Calculations on Mg2CaP2O8 (10-11) [P-3] (3.8-Å-thick slab) with r²SCAN yield a valence band maximum below the vacuum level of 7.50 eV.
Calculations on a substitutional Pb impurity at the In site (Pb(In)) (site 2 of 7) in GaIn7Se6S2 [P3m1] (on 1 of 21 sublattice sites) with mTASK yield a calculated energy gap between occupied and unoccupied states of 0.637 eV.
With r²SCAN, we obtain for AlAu3Pd3Ni [C2/c] a formation energy of -0.29 eV per atom.
With r²SCAN+SOC, we obtain for the neutral Cu vacancy (V(Cu)) (next to 1 Au, 1 Cu and 6 Sn) in Sn6Cu3Au2Co [P3m1] (36-site supercell) a mean density of states in a window of roughly ±0.4 eV centred on E_F of 0.429 states/eV per atom.
Calculations on the (10-10) surface of Mg3La3Ir2Au [P-62m] (19.6 Å film) with HSE06 yield a calculated bandgap of 0.00 eV.
With PET-OMat-S (machine-learned potential), we obtain for Ru2Mo (110) [C2/m] (10.5-Å-thick slab) a surface formation energy of 2.84 J/m^2.
With r²SCAN, we obtain for TaZrCrC3 [Imm2] a formation energy of -0.55 eV per atom.
With r²SCAN, we obtain for Pd substituting for Zn in wurtzite ZnO [P63mc] (1 in 18) a lattice parameter along the a axis of 3.256 Å, a unit-cell parameter c of 5.215 Å, a ⟨d⟩ from the doped site to its 4 NNs of 2.155 Å and an atomic volume change ΔΩ/Ω_0 of 1.374 %.